Computed values

Formula	Space group	System	expt.	Theory	Remark	Result
monoclinic MoNb2Si3Ge3	C2	-	-	SevenNet-l3i5 (machine-learned potential)	without LO-TO splitting	maximum zone-center phonon frequency (no LO-TO splitting) 363 cm-1
InB4P2As3	Imm2	-	-	vdW-DF	-	volume 16.1 Å³/atom
AgNi2VS4	P-42m	-	-	PBEsol+DMFT	-	maximum long-time d-shell magnetic moment in the paramagnetic phase 0.421 μ_B; maximum instantaneous local moment of a d shell 1.768 μ_B; ratio of the quasiparticle effective mass to the band mass 1.839
monoclinic Sr3Ca3Zn2	P2/m	-	-	PBEsol	-	E_f -0.08 eV atom⁻¹
trigonal Mo2IrO6	P-3m1	at 2.5 GPa	-	OFR2	not the ground state	net magnetization 0.43 μB per atom
UPtIn	P-62m	+1.5% biaxial strain in the (10-10) plane	unstrained UPtIn (Fe2P type, P-62m): saturation moment per atom 0.0833 μB (polycrystal, 4.2 K, spontaneous moment)	PBEsol	-	net magnetization 0.73 μB per atom
SbAs3S4Te2	Cm	-	-	mBJ	-	calculated band gap Eg 0.89 eV
tetragonal Ni3Co4Ga	P4/mmm	-	-	PET-OMat-S (machine-learned potential)	-	lowest optical phonon frequency at Γ (imaginary shown as negative) 125.1 cm-1
orthorhombic Ti6Nb3FeIr2	Cmmm	-	-	PBEsol	-	mass per unit volume 9.109 g cm⁻³; average nearest-neighbor distance 2.657 Å; unit cell dimension a 4.331 Å; b 12.98 Å; lattice parameter c 6.524 Å; Ir-site bond length averaged over the 8 nearest neighbours 2.655 Å
orthorhombic NiIr2Cu3	Pmmm	-	-	r2SCAN	without LO-TO splitting	maximum zone-center phonon frequency (no LO-TO splitting) 242 cm-1
tetragonal CoPt2Pd5	I4/mmm	spins alternating (001) planes	-	BEEF-vdW	-	density of states N(E) averaged over approximately EF ± 0.4 eV 1.459 states/eV per atom; maximum spin magnetic moment on a single atom 2.149 μ_B
orthorhombic SiSe2	Ibam	+1.5% biaxial strain in the (001) plane	-	r2SCAN+D3(BJ)	-	calculated direct band gap 2.337 eV
orthorhombic Pb2CSn	Ama2	+1% biaxial strain in the (001) plane	-	WC	-	density of states N(E) averaged over approximately EF ± 0.2 eV 0.332 states/eV per atom
hexagonal W3VSe8	P-6m2	-0.8% biaxial strain in the (10-10) plane	-	MS0	-	maximum spin magnetic moment on a single atom 1.116 μ_B
hexagonal SrAuAs	P-6m2	-	-	r2SCAN	-	density of states N(E) averaged over approximately EF ± 0.2 eV 0.197 states/eV per atom; average Fermi velocity 3.799 10⁵ m/s; Hill-averaged shear modulus GH 32.79 GPa; aggregate Young's modulus Y (VRH) 83.85 GPa; second-order elastic constant C11 139.8 GPa; second-order elastic constant C12 65.02 GPa
orthorhombic CuBiO2	Pma2	at 10 GPa	-	B3PW91	doubtful	calculated direct band gap 1.403 eV
SrCu2SiSe4	I222	-	-	LDA	-	volume 21.5 Å³/atom
tetragonal Cs3RbSe2	P-4m2	-	-	SevenNet-l3i5 (machine-learned potential)	-	Hill-averaged shear modulus GH 4.83 GPa; aggregate Young's modulus Y (VRH) 12.80 GPa; second-order elastic constant C11 18.31 GPa; second-order elastic constant C12 11.27 GPa; second-order elastic constant C13 6.96 GPa; second-order elastic constant C33 22.67 GPa
C4H12I4N2	P-1	-	-	HSE06+D3	-	calculated band gap Eg 2.81 eV
trigonal CaScMn2Ge2	P-3m1	spins up-up-down	-	PBEsol	-	density of states N(E) averaged over approximately EF ± 0.4 eV 0.839 states/eV per atom; spin polarisation near the Fermi level -19.04 %; maximum spin magnetic moment on a single atom 3.071 μ_B; relative total energy (ferromagnetic start = 0) 27.17 meV per Mn atom
monoclinic C2H4N2NiSe4	P2_1/c	on the lattice of C2H4N2NiS4	-	HISS	doubtful	hole effective mass (harmonic mean over directions) 1.605 m0
triclinic HfGe3O8	P-1	P-1 order with 41% unlike pairs	-	PBEsol	-	energy relative to the P2 ordering 0.020 meV per atom
hexagonal MnB2	P6/mmm	+1.2% uniaxial strain along [0001]	unstrained MnB2 (P6/mmm): saturation moment per atom 0.19 μB (per Mn atom, corrected for Mn3B4 impurity)	r2SCAN	-	net magnetization 0.00 μB per atom
tetragonal Sr2RuMnO6	P4/mbm	-	-	CHGNet 0.3.0 (machine-learned potential)	-	volume 12.4 Å³/atom
sulvanite-type Cu3NbS4	-	-	-	PBEsol	-	electron band mass 1.20 m0
CuGa2PS2	I-4m2	-	-	PBEsol	-	E_f -0.53 eV atom⁻¹
cubic Na3SF	Pm-3m	-	-	LDA	-	calculated direct band gap 2.697 eV
tetragonal Zr2MnIr2NiAl2	P-4m2	-	-	PBEsol	-	volume 14.7 Å³/atom
anti-CdI2-type Ta2C	-	-4.5% biaxial strain in the (10-10) plane, other dimensions held	-	r2SCAN	-	density of states N(E) averaged over approximately EF ± 0.2 eV 0.214 states/eV per atom; E(ε) − E(0) 131.9 meV per atom; half-trace of the in-plane stress tensor (compression negative) -37.64 GPa
triclinic AlGa4NP4	P1	-0.8% biaxial strain in the (001) plane	-	GFN1-xTB (tight binding)	-	E(ε) − E(0) 1.062 meV per atom; half-trace of the in-plane stress tensor (compression negative) -1.062 GPa
orthorhombic InGa4AlN6	Pmm2	-	-	HSE06	-	strong-absorption onset (α = 10 μm⁻¹) 4.198 eV; reflectance at 589 nm 14.97 %; optical constant n at 589 nm 2.262; extinction coefficient at 589 nm 0.000; optical constant n at 193 nm 2.649; extinction coefficient at 193 nm 0.466
rhombohedral V3Cr2	R-3m	-	-	SevenNet-l3i5 (machine-learned potential)	-	volume 12.6 Å³/atom